DFT results

With r²SCAN, averaged at 300 K, over all directions, we obtain for SrNdCuS3 [Pnma] a mean hole mass of 1.51 mₑ. With r²SCAN+rVV10, without spin-orbit coupling, averaged at 300 K, over all directions, we obtain for double perovskite Ba2YBiO6 [Fm-3m, cubic] a mean hole mass of 2.17 mₑ. Calculations on orthorhombic RbY2CuS4 [Cmcm, orthorhombic] with r²SCAN+rVV10, without spin-orbit coupling, averaged at 300 K, over all directions yield a mean hole mass of 0.99 mₑ. Calculations on HP-bismuth trioxide [P31c, trigonal] with r²SCAN, averaged at 300 K, over all directions yield a mean hole mass of 1.85 mₑ. With r²SCAN, averaged at 300 K, over all directions, we obtain for tetragonal HgBeS2 [I-42d, tetragonal] a mean hole mass of 0.90 mₑ. With r²SCAN+rVV10, without spin-orbit coupling, averaged at 300 K, over all directions, we obtain for rhombohedral Y3CoO6 [R-3, rhombohedral] a mean hole mass of 13.35 mₑ. Calculations on Ho2O2Se [P-3m1] with r²SCAN, averaged at 300 K, over all directions yield a mean hole mass of 0.74 mₑ. With r²SCAN, averaged at 300 K, over all directions, we obtain for Cd3Zn8SnTe12 [P1] a mean hole mass of 0.59 mₑ. Calculations on MgAl2O4 spinel [Fd-3m] with r²SCAN+rVV10, averaged at 300 K yield a mean hole mass of 3.76 mₑ. Calculations on BiPS4 [Ibca] with r²SCAN+rVV10, without spin-orbit coupling, averaged at 300 K, over all directions yield a mean hole mass of 2.32 mₑ. Calculations on thortveitite-type scandium pyrosilicate with r²SCAN+rVV10, averaged at 300 K yield a mean hole mass of 3.72 mₑ. Calculations on monoclinic CdZn2O3 [Cc, monoclinic] with r²SCAN, averaged at 300 K, over all directions yield a mean hole mass of 1.71 mₑ. With r²SCAN, averaged at 300 K, over all directions, we obtain for orthorhombic LiHgAsO4 [Pnma, orthorhombic] a mean hole mass of 1.69 mₑ. With r²SCAN+rVV10, averaged at 300 K, we obtain for triclinic cadmium diphosphate [P-1, triclinic] a mean hole mass of 3.03 mₑ. Calculations on orthorhombic silver metasilicate [P212121, orthorhombic] with r²SCAN, averaged at 300 K, over all directions yield a mean hole mass of 2.69 mₑ. With r²SCAN+rVV10, averaged at 300 K, we obtain for tetragonal PbMgCdO4 [P4122, tetragonal] a mean hole mass of 1.96 mₑ. Calculations on ScInS3 [Cmc21] with r²SCAN, averaged at 300 K, over all directions yield a mean hole mass of 0.89 mₑ. Calculations on BaSrInSbO6 [F-43m] with r²SCAN, averaged at 300 K, over all directions yield a mean hole mass of 2.02 mₑ. With r²SCAN, averaged at 300 K, over all directions, we obtain for monoclinic Ca2Ti3O8 [C2/m, monoclinic] a mean hole mass of 2.41 mₑ. Calculations on KBiP2S6 [P21] with r²SCAN, averaged at 300 K, over all directions yield a mean hole mass of 1.98 mₑ. Calculations on trigonal TbCuTe2 [P3m1, trigonal] with r²SCAN, averaged at 300 K, over all directions yield a mean hole mass of 0.44 mₑ. Calculations on monoclinic Mg3Al14O24 [Cm, monoclinic] with r²SCAN+rVV10, averaged at 300 K yield a mean hole mass of 12.38 mₑ. Calculations on monoclinic Dy3NTe3 [P21/c, monoclinic] with r²SCAN+rVV10, without spin-orbit coupling, averaged at 300 K, over all directions yield a mean hole mass of 0.45 mₑ. With r²SCAN+rVV10, without spin-orbit coupling, averaged at 300 K, over all directions, we obtain for aluminium nitride a mean hole mass of 1.01 mₑ.